First-principles data

formula & symmetry & method & result \\
\hline
Co5Ga6 & Immm & r2SCAN meta-GGA & plasma frequency ω$_p$ 2.90 eV; r.m.s. Fermi speed 3.16 ×10⁵ m/s; bulk resistivity × electron mean free path 20.9 ×10⁻¹⁶ Ω m²; minimum plasma energy ħω_p 2.82 eV; Drude plasma energy (maximum over directions) 3.00 eV; resistivity–mean free path product along the best axis 19.7 ×10⁻¹⁶ Ω m² \\
TaTiGeC & P$\bar{6}$m2, no. 187 & r2SCAN meta-GGA & Ti–C nearest-neighbor distance 2.13 Å; Ta–C nearest-neighbor distance 2.19 Å; Ti–Ge nearest-neighbor distance 2.72 Å; Ta–Ge nearest-neighbor distance 2.74 Å \\
RhCrO$_4$ & I4$_1$md, no. 109 & r2SCAN+U & absorption cross section per unit volume of a small sphere in water from 400 to 700 nm 10 μm²/μm³; absorption cross section per unit volume of a small sphere in water from 700 to 1350 nm 12 μm²/μm³ \\
Cd$_2$LiK$_3$F$_9$ & P$\bar{3}$m1, no. 164 & r2SCAN meta-GGA & resistivity–mean free path product along the worst axis 223 ×10⁻¹⁶ Ω m²; transport spin polarization P$_t$ -100 % \\
Ga$_2$AgRhLa & P4/nmm, no. 129 & r2SCAN meta-GGA & occupation n_4d per Ag atom 9.7; DOS-weighted average of E − E$_F$ over occupied Ag 4d states -5.44 eV; occupation n_4s per Ga atom 1.2; DOS-weighted average of E − E$_F$ over occupied Ga 4s states -6.52 eV; occupation n_4p per Ga atom 2.2; DOS-weighted average of E − E$_F$ over occupied Ga 4p states -2.69 eV \\
MnCo$_2$O$_6$ & P$\bar{1}$, no. 2 & HSE06 hybrid DFT & theoretical electronic band gap 2.38 eV \\
LiReBr6 & C2/m & r2SCAN+rVV10 & Re–Br nearest-neighbor distance 2.45 Å; Li–Br nearest-neighbor distance 2.59 Å \\
Sn$_4$Pt$_3$Rh & P2/m, no. 10 & r2SCAN meta-GGA & formation energy from the elements -0.58 eV per atom \\